| Formula | Space group | Case | Theory | Remark | Highest zone-center phonon [cm-1] |
|---|---|---|---|---|---|
| fluorite-type copper dialuminide | Fm3̄m, #225 | - | PET-OMAD-S (machine-learned potential) | without LO-TO splitting | 283 |
| ordered Ta₀.₅Nb₀.₅C | P6̄m2, #187 | - | PET-OMAD-S (machine-learned potential) | without LO-TO splitting | 656 |
| In4P3Bi | I-42m | - | GGA-PBEsol | without LO-TO splitting | 312 |
| indium gallium nitride In₂GaN₃ | I4̄m2, #119 | - | PET-OMAD-S (machine-learned potential) | without LO-TO splitting | 600 |
| hexagonal close-packed rhenium | - | (0001) biaxial strain, ε = +1.2% | GGA-PBE | without LO-TO splitting | 102 |
| TiNbCu2 | Pmmm | - | PET-OMat-S (machine-learned potential) | without LO-TO splitting | 256 |
| LiMgN (lithium magnesium nitride) | F4̄3m, #216 | - | PET-OMAD-S (machine-learned potential) | without LO-TO splitting | 493 |
| InAl | Fd-3m | - | PET-OMat-S (machine-learned potential) | without LO-TO splitting | 133 |